| Crystal | Space group | Functional | Remark | Magnetic moment [Bohr magnetons per atom] |
|---|---|---|---|---|
| hexagonal KLiSO4 | - | r²SCAN | - | 0.00 |
| Ba2HfF8 | Pnma | HSE06 | - | 0.00 |
| monoclinic C4S6 | P21/c | r2SCAN+D4 | - | 0.00 |
| orthorhombic LuPtC2 | Amm2 | r²SCAN | - | 0.00 |
| rhombohedral Pb2ZnTeO6 | R-3 | HSE06 | - | 0.00 |
| A15 V3Co | - | r²SCAN | - | 0.00 |
| rhombohedral Mn2FeMoO6 | R3 | r²SCAN | - | 0.40 |
| cubic Ba2Au | Fm-3m | r²SCAN | - | 0.00 |
| orthorhombic V4Al | Immm | r²SCAN | - | 0.00 |
| rhombohedral LiNb(BO3)2 | R-3 | HSE06 | - | 0.00 |
| trigonal RbAl(SO4)2 | P-3m1 | r2SCAN0 | - | 0.00 |
| hexagonal SrP2N4 | P6322 | PBE | - | 0.00 |
| orthorhombic SrPtCd | Pnma | PBE | - | 0.00 |
| monoclinic NOCl2 | P21 | r2SCAN+D4 | - | 0.00 |
| rhombohedral RhTe6Br3 | R-3 | PBE | - | 0.00 |
| orthorhombic CrRuOs | Ama2 | r²SCAN | - | 0.00 |
| tetragonal CdZnTe2 | P-4m2 | r²SCAN | - | 0.00 |
| Ba4CrF10 | I4 | r2SCAN+U | the magnetic order is undecided | 0.27 |
| rhombohedral B4SeS3 | R-3m | r²SCAN | - | 0.00 |
| trigonal KLaFe4O8 | P-31m | r2SCAN+U | - | 0.00 |
| orthorhombic Cs3LiPt2Se4 | Immm | vdW-DF-cx | - | 0.00 |
| cubic NaTaCrH6 | F-43m | PBE | - | 0.00 |
| tetragonal Li2MnBN4 | I-4 | PBE | - | 0.00 |
| rhombohedral KNbO2 | R-3m | r2SCAN+rVV10 | - | 0.00 |